1. SiCl2N(C(CH3)(NCH(CH3)2))(CH(CH3)2) adsorbed on Ni-terminated δ-Ni2Si(100) (axes b < a < c): rev-vdW-DF2 N-Si bond length within the adsorbate 1.76 Å, longest Si-Cl bond length within the adsorbate 2.26 Å